Calculated properties

According to r2SCAN+U, CoAg3Cl2F6 [#2] has an Ag 4d orbital occupancy per atom of 9.6, a VBM-referenced center of mass of the occupied Ag 4d partial DOS of -2.63 eV, a Co 3d orbital occupancy per atom of 6.6, a VBM-referenced center of mass of the occupied Co 3d partial DOS of -5.47 eV, a Cl 3p orbital occupancy per atom of 5.4 and a VBM-referenced center of mass of the occupied Cl 3p partial DOS of -2.92 eV.